DFT results

HfO2 (101) (P4_2/nmc) with a KPrO2 (0001) (R-3m) overlayer by r2SCAN+rVV10 with HSE06 band edges (remark: 4f levels left out) => valence offset (film less substrate) 5.22 eV, conduction offset (film less substrate) 3.94 eV
Fdd2 Ag2O3(110) on P-421m AgYTe2(101) by r2SCAN+rVV10 with HSE06 band edges => valence offset (film less substrate) -1.14 eV, conduction offset (film less substrate) -0.88 eV
Fd-3m C(110) on P-4m2 InGaSb2(100) [zincblende (110)] by r2SCAN+rVV10 with HSE06 band edges => valence offset (film less substrate) -0.49 eV, conduction offset (film less substrate) 4.70 eV
FeSi (100) (P2_13) with a BaBr2 (100) (Pnma) overlayer by r2SCAN+rVV10 with HSE06 band edges => valence offset (film less substrate) -2.10 eV, conduction offset (film less substrate) 1.64 eV